Calculated properties

Formula, Case, Functional, Remark, Adsorption energy (negative if bound) [eV], Adsorption energy relative to ½ F₂ [eV]
atomic F adsorbed on amorphous SiO2 with 4.1 F per nm², areal density of adsorbates: 0.69 nm⁻², HSE06-D3//r2SCAN+rVV10, "not checked against measurements; one small patch, and a learned potential made the glass; the surface is metastable, as it has a lower form; a bond of the surface opens", -1.44, -0.67